Calculated properties

r²SCAN+D3(BJ) gives a sheet of TiZnAs2S8 in C2 (1 layer) an electron affinity of 5.51 eV.
PET-MAD-S 1.6 (machine-learned potential) gives HfWO4 (hafnium tungsten oxide) in Pmn2_1 a volume of 11.9 Å³/atom.
PBE+D3 predicts that Ba substituting for Sr (next to 5 P and 1 Sn) in Sr4Sn2BiSbP4 in Fmm2 (1 in 8) has a density of states within about 0.4 eV of the Fermi level of 0.319 states/eV per atom.
DFT-PBEsol gives a (010) slab of HfTiO4 (hafnium titanium oxide) in Pc (5.0 Å film) an electron affinity of 4.60 eV.
DFT-PBEsol predicts that Na3LiGa4S8 in P-4 has a mean electron mass of 0.29 m_e.
PET-OMat-S (machine-learned potential) predicts that the Te_{Sb} defect (next to 1 Al and 3 B) in AlBSb2 in P3m1 (1 in 18) has a substitution energy of 0.57 eV.
PET-OMat-S (machine-learned potential) gives Mg3Cd2ZnSe6 (magnesium cadmium zinc selenide) in Cm an energy of formation of -0.94 eV/atom.
PBE+D3 gives a sheet of Bi4SSe5 (remark: doubtful) an electron affinity of 4.95 eV.
DFT-r2SCAN predicts that a neutral Se vacancy (site 5 of 7) in GeBiSb3Se7 in P3m1 (36-atom cell, from the pure elements) (remark: doubtful: it includes the strain energy of another functional's geometry) has a defect formation energy of 1.37 eV.
DFT-PBEsol predicts that LiCd intermetallic in R-3m has a lattice constant a of 3.000 Å, a lattice constant c of 14.38 Å, a density of 5.306 g/cm³, a mean distance to the nearest neighbour of 2.957 Å and a shortest distance between two atoms of 2.957 Å.
revPBE+D3(BJ) predicts that a sheet of Bi2Sb2S3Te2Se in Cm (2 layers) (remark: doubtful) has an ionization energy of 4.63 eV.
DFT-PBE gives W substituting for Mo in MoNbSe4 in P-6m2 (1 in 4) (remark: doubtful: it includes the strain energy of another functional's geometry) a substitution energy of 0.26 eV.